Calculated properties

| Crystal | Space group | Case | Functional | Remark | Result |
|---|---|---|---|---|---|
| IGZO | R3m, #160 | As substitutional on In (As_In) | r2SCAN with HSE06 band edges | - | unpaired-spin count for q = +2 0.00; unpaired-spin count for q = +1 1; unpaired-spin count for q = 0 0.00 |
| ordered Hf0.25Zr0.75O2 | P1, #1 | Hf self-interstitial (Hf_i) | r2SCAN with HSE06 band edges | further charges may be stable | unpaired-spin count for q = +4 0.00; unpaired-spin count for q = +2 0.00; unpaired-spin count for q = +1 1; unpaired-spin count for q = 0 0.00 |
| HgGa4Sb4Te | R3m | Co on Ga's site, site 3a at 0 0 0.2 | r2SCAN+rVV10 with HSE06 band edges | further charges may be stable | unpaired-spin count for q = -1 3 |
| TlSbP2S6 | P21, #4 | Se substitutional on S (Se_S), Wyck. 2a, frac. coords. 0.17 0.41 0.52 | r2SCAN+rVV10 with HSE06 band edges | further charges may be stable | unpaired-spin count for q = +1 1; unpaired-spin count for q = 0 0.00 |
| AuAsO4 | C2/c, #15 | Cr substitutional on As (Cr_As) | r2SCAN with HSE06 band edges | - | unpaired-spin count for q = +1 0.00; unpaired-spin count for q = 0 1; unpaired-spin count for q = -1 0.00 |
| Cd3TeS2 | Fdd2 | S on Cd's site, site 16b at 0.02 0.08 0.51 | r2SCAN+rVV10 with HSE06 band edges | further charges may be stable | unpaired-spin count for q = +2 0.00; unpaired-spin count for q = +1 1; unpaired-spin count for q = 0 0.00; unpaired-spin count for q = -1 1; unpaired-spin count for q = -2 0.00 |
| wurtzite aluminium antimonide | - | Al self-interstitial (Al_i) | r2SCAN+rVV10 with HSE06 band edges | - | unpaired-spin count for q = +1 0.00; unpaired-spin count for q = 0 1 |
| GaGeTe | R-3m | Ga vacancy | r2SCAN+rVV10 with HSE06 band edges | further charges may be stable | unpaired-spin count for q = -1 0.00; unpaired-spin count for q = -2 1; unpaired-spin count for q = -3 0.00 |
| In2SnO5 | Cmcm, #63 | In vacancy (V_In) | r2SCAN with HSE06 band edges | further charges may be stable | unpaired-spin count for q = +2 1; unpaired-spin count for q = +1 2; unpaired-spin count for q = 0 1; unpaired-spin count for q = -2 1; unpaired-spin count for q = -3 0.00 |
| zinc selenite | Pnma, #62 | Li substitutional on Zn (Li_Zn) | r2SCAN with HSE06 band edges | further charges may be stable | unpaired-spin count for q = 0 1; unpaired-spin count for q = -1 0.00 |
| norsethite barium magnesium carbonate | R-3c, #167 | Ba self-interstitial (Ba_i) | r2SCAN with HSE06 band edges | further charges may be stable | unpaired-spin count for q = +2 0.00; unpaired-spin count for q = +1 1; unpaired-spin count for q = 0 0.00 |
| GaAl3O6 | R-3 | Cl on O's site, site 18f at 0.0 0.31 0.13 | r2SCAN with HSE06 band edges | - | unpaired-spin count for q = +1 0.00; unpaired-spin count for q = 0 1; unpaired-spin count for q = -1 0.00 |
| Na2PtSe2 | Cmc21, #36 | Br substitutional on Se (Br_Se), Wyck. 4a, frac. coords. 0 0.22 0.5 | r2SCAN with HSE06 band edges | - | unpaired-spin count for q = +1 0.00; unpaired-spin count for q = 0 1; unpaired-spin count for q = -1 0.00 |
| rubidium cadmium trichloride | Pnma, #62 | Rb self-interstitial (Rb_i) | r2SCAN+rVV10 with HSE06 band edges | further charges may be stable | unpaired-spin count for q = +1 0.00; unpaired-spin count for q = 0 1 |
| Ba4Nb2TeO12 | R3m, #160 | Fe substitutional on Nb (Fe_Nb), Wyck. 3a, frac. coords. 0 0 0.29 | r2SCAN with HSE06 band edges | - | unpaired-spin count for q = 0 3; unpaired-spin count for q = -1 4; unpaired-spin count for q = -2 5; unpaired-spin count for q = -4 5 |
| CdZn2Te3 | Cc, #9 | Zn self-interstitial (Zn_i) | r2SCAN+rVV10 with HSE06 band edges | - | unpaired-spin count for q = +2 0.00; unpaired-spin count for q = +1 1; unpaired-spin count for q = 0 0.00 |
| ordered Mg0.5Hg0.5Se | Cm, #8 | Hg vacancy (V_Hg), Wyck. 2a, frac. coords. 0.75 0 0.24 | r2SCAN+rVV10 with HSE06 band edges | - | unpaired-spin count for q = +2 0.00; unpaired-spin count for q = -1 1; unpaired-spin count for q = -2 0.00 |
| Ba6Te3SeS2 | C2/m, #12 | Ba vacancy (V_Ba), on the 8j site with fractional coordinates 0.25, 0.33, 0.73 | r2SCAN+rVV10 with HSE06 band edges | - | unpaired-spin count for q = +2 0.00; unpaired-spin count for q = -1 1; unpaired-spin count for q = -2 0.00 |
| K8At5Br3 | R-3m, #166 | Br self-interstitial (Br_i) | r2SCAN+rVV10 with HSE06 band edges | - | unpaired-spin count for q = +1 0.00; unpaired-spin count for q = 0 1; unpaired-spin count for q = -1 0.00 |
| sinoite (disilicon dinitride oxide) | - | S substitutional on N (S_N) | r2SCAN with HSE06 band edges | - | unpaired-spin count for q = +1 0.00; unpaired-spin count for q = -1 0.00; unpaired-spin count for q = -2 1; unpaired-spin count for q = -3 0.00 |
| GaAl2N3 | Cc | Mg on Ga's site | r2SCAN with HSE06 band edges | further charges may be stable | unpaired-spin count for q = 0 1; unpaired-spin count for q = -1 0.00 |
| SrCaMgSbAs | Cmc21, #36 | O substitutional on As (O_As) | r2SCAN+rVV10 with HSE06 band edges | - | unpaired-spin count for q = +1 0.00; unpaired-spin count for q = 0 1; unpaired-spin count for q = -1 0.00 |
| silicon(IV) sulfide | P21/c, #14 | B substitutional on Si (B_Si) | r2SCAN+rVV10 with HSE06 band edges | - | unpaired-spin count for q = +1 0.00; unpaired-spin count for q = 0 1; unpaired-spin count for q = -1 0.00 |
| ordered GaSb0.125As0.875 | F-43m, #216 | Sb self-interstitial (Sb_i) | r2SCAN with HSE06 band edges | - | unpaired-spin count for q = +1 0.00; unpaired-spin count for q = 0 1 |